Calculated properties

Task: estimate the r2SCAN+rVV10 on r2SCAN geometries result for Ge interstitial in a-Zr₂Al₂O₇ (EF = E_CBM − Eg/2) (remark: not checked against measurements; a learned potential made the glass).
Answer: most stable charge state 2 e

Q: What does r2SCAN with half a core hole give for an O atom (neighbours Ga at 1.87 Å (which has 5 O), Zn at 1.91 Å (4 O), Zn at 1.96 Å (4 O)) in Ga-Zn-O in the amorphous phase (Ga:Zn at. ratio 1:5) (non-defective cell, melt-quench realization 1, spectrum broadened by 1 eV, photon energies calibrated using the experimental ZnO peak) (remark: such values missed their lab check; a learned potential made the glass)?
A: The onset of the O K-edge absorption (where the cross-section reaches 0.25 Mb) is 532.16 eV, the centroid of the O K-edge absorption (over 528 to 548 eV) is 538.88 eV, the peak energy of the O K-edge absorption (1st of 2 peaks) is 535.2 eV and the peak energy of the O K-edge absorption (2nd of 2 peaks) is 539.4 eV.

Task: estimate the LAK with a full core hole on r2SCAN geometries result for a hydroxyl's O at interstitial H (charge +1) in a-In₂O₃ (remark: such values missed their lab check; a learned potential made the glass; some sites aren't minima in HSE06; some sites include a lasting rearrangement of the glass).
Answer: shift of the centroid of the O K-edge absorption (relative to the same atom without the defect, mean over 29 sites) 1.07 eV, shift of the centroid of the O K-edge absorption (relative to the same atom without the defect, lowest of 29 sites) 0.59 eV, shift of the centroid of the O K-edge absorption (relative to the same atom without the defect, highest of 29 sites) 1.86 eV, scatter (1σ) of the shift of the centroid of the O K-edge absorption (over 29 sites) 0.26 eV, shift of the centroid of the O K-edge absorption (relative to the same atom without the defect, mean over the 6 sites where it's bonded to 2 In) 1.16 eV and shift of the centroid of the O K-edge absorption (relative to the same atom without the defect, mean over the 22 sites where it's bonded to 3 In) 1.04 eV

Task: estimate the r2SCAN+rVV10 result for rock salt GaN with Li on 12.5% of the cation sites and Hf on 25% of the cation sites (stress-free, one quasi-random Ga30Hf12Li6N48 cell) (remark: this method missed its lab check).
Answer: energy relative to the wurtzite phase 270.9 meV per formula unit

Task: estimate the HSE06-D3(BJ)//r2SCAN+rVV10 result for a neutral Se atom on Sb's site in clean GaSb (110) facet (slab model with a 1.58 nm² lateral cell) (remark: r2SCAN+rVV10 missed its lab check; may include the trapping of the dopant's carrier).
Answer: segregation energy from the sixth atomic layer to the top atomic layer (negative if favourable) -0.99 eV, segregation energy from the sixth atomic layer to the second atomic layer (negative if favourable) -0.44 eV, segregation energy from the sixth atomic layer to the third atomic layer (negative if favourable) -0.09 eV and segregation energy from the sixth atomic layer to the fourth atomic layer (negative if favourable) -0.21 eV

Q: What does r2SCAN+rVV10 give for the etch step CH3Cl(g) → CH3 (on 1 S) + Cl (on 1 Zn) (CH3Cl breaking its C-Cl bond) on zb-ZnS(110), bare (periodic surface cell, 1.22 nm² in area) (remark: not checked against measurements)?
A: The activation barrier (from the adsorbed state) is 0.97 eV, the transition-state energy (relative to the separated reactants) is 0.38 eV, the reverse barrier is 0.98 eV and the overall barrier (largest rise from any state to a later one) is 0.97 eV.

Task: estimate the PBEsol result for the band of the antisymmetric N-H stretch of NH2 bonded to Si (one mode per cell) at the reacting site after the step N-H* + Hf(NMe2)4 → N-Hf(NMe2)3* + HNMe2 on β-Si₃N₄(0001) functionalized with NH₂ at 6.0/nm² and NH at 6.0/nm² (computational cell 1.5 nm² in area) (remark: not checked against measurements; the product may have lower forms).
Answer: infrared intensity (per cell, field normal to the surface) 0.3 km/mol

Task: estimate the transition-state theory with Eckart tunneling on ωB97M-V//ωB97X-D3(BJ) result for the gas-phase protolysis Si(CH3)4 + CH3C(O)OH → Si(CH3)3(OC(CH3)(O)) + CH4 (remark: this method missed its lab check on rates).
Answer: log10 of the rate constant in cm³ molecule⁻¹ s⁻¹ (100 °C, high-pressure limit) -37.8, log10 of the rate constant in cm³ molecule⁻¹ s⁻¹ (200 °C, high-pressure limit) -33.0, log10 of the rate constant in cm³ molecule⁻¹ s⁻¹ (300 °C, high-pressure limit) -29.9 and log10 of the rate constant in cm³ molecule⁻¹ s⁻¹ (400 °C, high-pressure limit) -27.6